DFT results

## interstitial C near the interfaces of SiO2 on 4H-SiC(0001) and (000-1), 4.5 Å into the amorphous SiO2 from interface 2, the C face, (000-1), of 4H-SiC against SiO2, bonded to 1 O + 1 Si at charge +2, bonded to 1 O + 2 Si at charge -2, Fermi level at the VBM of 4H-SiC, against graphite
HSE06 hybrid DFT results
remark: one site in one model; includes a wider rearrangement of the stack; not checked against measurements
defect formation energy in charge state +1: 3.86 eV
defect formation energy in charge state 0: 4.32 eV

## uncovered (111) face of iridium, surface Ir atom (bonded to 9 Ir, and to F of the adsorbate; level with the adsorbate-free surface's top heavy atom; one of 2 alike) beside reacted NF3 (split into FN (on Ir) and 2 × F (on Ir)), coverage 0.98 per nm²
PBEsol ΔSCF on r2SCAN+rVV10 geometries results
remark: its lab check passed, but had no case like this; other products may be lower
Fermi-referenced Ir 4f7/2 XPS binding energy calibrated to a single measured peak: 60.95 eV
Ir 4f7/2 BE shift from the substrate signal: 0.15 eV

## methylated a-SiO2 representing SiOCH, with surface densities of 2.8 nm⁻² for Si-CH3 and 1.4 nm⁻² for OH, inhibitor layer of tris(dimethylamino)(methyl)silane (bound by SiMe(NMe2)3 + H* → SiC5H15N2* + C2H7N), 1.45 nm² cell
r2SCAN+rVV10 results
remark: this method missed its lab check on layers' densities and losses; another form might fill its gaps; one patch of a glass that a learned potential made; the slab may have a lower form
incremental reaction energy per molecule from 0 to 0.7 molecules per nm²: -1.19 eV
incremental reaction energy per molecule from 0.7 to 1.4 molecules per nm²: 0.22 eV

## zinc monoselenide (F-43m), lithium replacing zinc at the intrinsic stacking fault on the (111) plane, charge -1
r2SCAN meta-GGA results
Bader charge of Li at the site nearest the fault plane: 0.87 e
nearest-neighbour distance of Li at the site closest to the fault plane: 2.48 Å
QTAIM charge of Li at a site remote from the fault: 0.87 e
shortest interatomic distance to Li at a site far from the fault: 2.473 Å

## P21/c ZrO2, clamped to the polar phase's (011) plane at -1% biaxial strain, in its own lowest orientation
DFT-LDA results
remark: not checked against measurements
mean strain-clamped static permittivity, electronic plus ionic: 22.2
static permittivity normal to the film (at fixed strain, with its long axis at about 45° to the film's normal, its twofold axis in the film's plane and the normal within its acute angle): 20.0
one third of the trace of the optical dielectric tensor: 5.29
ε_min^S (static, smallest principal value): 17.0
median principal value of the static relative permittivity tensor, constant strain: 23.0
ε_max^S (static, largest principal value): 26.4

## bare GaAs(111)B-(2×2), reaction In(CH3)3(g) → In(CH3)2* + CH3* (dissociative adsorption) at two atoms of one trimer (bare As and bare As), 1.66 nm² cell
r2SCAN+rVV10 results
remark: not checked against measurements
E_ads before reaction (negative = bound): -0.59 eV
product energy referenced to the separated reactants, at the energetically preferred site found: -1.20 eV

## the reaction Ni(iPr-dad)* + O* → Ni(CH3CH(CH3)NCHCHNC(CH3)CH3)* + OH* on Ni(111), iPr-dad: 1,4-diisopropyl-1,4-diazabutadiene
optB88-vdW//rev-vdW-DF2 results
remark: the same calculation in rev-vdW-DF2 missed its lab check
E_TS − E_IS, with the reactants adsorbed separately as the initial state: 1.00 eV

## SiO2 on Si0.75Ge0.25(110) with the in-plane lattice parameter of the Si0.75Ge0.25 fixed to that of Si, Si dangling bond (backed by three Si, a centre of the Pb family) near the interface, 1.0 Å into the Si0.75Ge0.25 from interface 1
HSE06 hybrid DFT results
remark: one site in one model; shallow levels aren't counted
most stable defect charge state with the Fermi energy at the valence-band maximum of Si0.75Ge0.25: 0.00 e
q(E_F = E_CBM), Si0.75Ge0.25: -1 e